DFT results

At the r2SCAN+U level, NiNb7V7AsO32 [P1, No. 1] shows a magnetic moment per atom of 0.02 μB/atom.
According to r²SCAN, a (110)-oriented Ba2ZnN2 surface [I4/mmm, No. 139] has a surface formation energy of 0.42 J/m^2.
At the r2SCAN+rVV10 level, CaHf2N3 [P63/mmc, No. 194] shows an atomic volume of 12.5 Å³/atom.
At the r²SCAN level, Li4CaMo3O12 [I-42d] shows an enthalpy of formation of -2.38 eV atom⁻¹.
According to r2SCAN+rVV10, a (100)-oriented Ge(SeO3)2 surface [Pa-3, No. 205] has a surface formation energy of 0.85 J/m^2.
According to r2SCAN+rVV10, TlO(OH) [Pmn21, No. 31] has a modulus of elasticity in shear of 37 GPa and a Young's modulus (Y) of 99 GPa.
At the r²SCAN level, LuGe2 [I41/amd, No. 141] shows a mass per unit volume of 8.82 g/cm³, an energy above the lowest-energy combination of other phases of 12 meV atom⁻¹, an atomisation energy per atom of 4.60 eV atom⁻¹ and a density of states at the Fermi level of 0.39 per eV per atom.
According to r2SCAN+rVV10, Ni6P2S [P-62m, No. 189] has a magnetic moment per atom of 0.00 μB/atom.
According to GGA-PBEsol, the (111) surface of Mn3ZnB4 [Pmmm] has a work function Φ of 5.07 eV.
At the r2SCAN+rVV10 level, OsTeS [Pbca, No. 61] shows a magnetic moment per atom of 0.00 μB/atom.
According to HSE, chromium borate [Pnma, No. 62] has a calculated minimum direct energy gap of 4.17 eV, a mass per unit volume of 4.14 g/cm³ and an energy above the lowest-energy combination of other phases of 46 meV atom⁻¹.
According to r²SCAN, Ta9Sn2C6 [Cm, No. 8] (no spin) has a bulk modulus K of 207 GPa.
According to r2SCAN+U, a (10-10)-oriented wurtzite manganese(II) oxide surface (on: cation) has an adsorption energy of CO at a cation site of -0.51 eV, an adsorption energy of H2O at a cation site of -1.10 eV and an adsorption energy difference (CO minus H2O) at a metal or metalloid cation site of 0.59 eV.
At the RPBE level, a (010)-oriented Fe3Al2Si3 surface [P-1, No. 2] shows a RPBE-calculated nitrogen adsorption energy ΔE_N* of -0.58 eV.
At the r²SCAN level, the (110) surface of ScMo2N4 [Pnnm] shows a surface formation energy of 1.71 J/m^2.
According to derived from HSE06, and from the study of self-trapping (r2SCAN, with the carrier's self-interaction removed), with any spin-orbit correction, Bi16Ge2Si10O47(O2) [P1, No. 1] has a calculated band gap (including any spin-orbit correction) minus the self-trapped hole level depth of 1.44 eV.
At the HSE level, CdSiN2 [Pna21, No. 33] shows a calculated energy gap of 2.81 eV.
According to r²SCAN, MgScAlSe4 [Imma, No. 74] has a mass per unit volume of 4.20 g/cm³, an energy above the lowest-energy combination of other phases of 43 meV atom⁻¹ and an atomisation energy per atom of 4.24 eV atom⁻¹.
At the r²SCAN level, the (100) surface of Hf2GeSi3 [Amm2] shows a surface formation energy of 1.43 J/m^2.
At the r²SCAN level, a (110)-oriented Mg4Ni4RuRh3In4 surface [P-43m, No. 215] (no spin) shows a surface formation energy of 1.46 J/m^2.
According to r²SCAN, Pt4HgSn7H [R3m, No. 160] (no spin) has an enthalpy of formation of -0.32 eV atom⁻¹.
According to r²SCAN, V2MoC3 [C2/m] has a bulk modulus K of 330 GPa.
According to r²SCAN, a neutral O vacancy in RbBa3Sr4Ir4Ta4O24 [P-43m] (O-rich) has a defect formation enthalpy ΔH_f of 4.40 eV.
At the r2SCAN+U level, a (411)-oriented Sr4MnTi3O12 surface [Im-3m, No. 229] shows a surface formation energy of 1.26 J/m^2.
According to r2SCAN+U, nickel germanate [Fd-3m, No. 227] has a mass per unit volume of 6.03 g/cm³ and an energy above the lowest-energy combination of other phases of -49 meV atom⁻¹.
At the r²SCAN level, a (100)-oriented Mg2Ag3Ga surface [Cmmm, No. 65] shows a work function Φ of 3.99 eV.
At the r2SCAN+U level, W(AsO3)(AsO4) [P3, No. 143] (remark: the crystal is unstable) shows a reaction energy for O2 evolution of 1.52 eV per molecule.
According to r²SCAN, LiC2 [P6/mmm, No. 191] has a mass per unit volume of 2.56 g/cm³, an energy above the lowest-energy combination of other phases of 213 meV atom⁻¹, an atomisation energy per atom of 5.45 eV atom⁻¹ and a density of states at the Fermi level of 0.07 per eV per atom.
At the r2SCAN+rVV10 level, a (20-1)-oriented Sr4GeTe2 surface [Cc, No. 9] (remark: may be polar) shows a surface formation energy of 0.70 J/m^2.
According to r²SCAN, a (211)-oriented ordered Sn0.5Si0.5O2 surface [I41md, No. 109] has a surface formation energy of 1.03 J/m^2.
At the r2SCAN+rVV10 level, HgAsO3I [R-3, No. 148] shows a magnetic moment per atom of 0.00 μB/atom.
At the RPA, on RPBE's structures level, a (0001)-oriented L11 PtAg surface (sites: 1) shows an oxygen adsorption energy in the random phase approximation of 1.06 eV, an E_ads^RPA(OH) of 0.71 eV and an E_ads(O) − E_ads(OH) (RPA) of 0.36 eV.